amorphous Ta3N5, reaction Ta-N + H2S → Ta-SH + H-N of one molecule with one Ta-N bond, at one 2.01 Å bond picked for a low transition state and as typical, with the attacked Ta bonded to 5 N, and the leaving N to 3 Ta at angles of 101° and 141° to the bond, in the product by r2SCAN+rVV10 (remark: a learned potential made the glass; other bonds change too; the molecule falls apart with no barrier; the attacked bond doesn't fully break) -> Bader effective charge of the Ta being attacked 2.48 e, QTAIM charge of the leaving N atom -1.54 e, Bader charge of the molecule-derived S -0.63 e, Bader charge q(H) of the transferred atom 0.40 e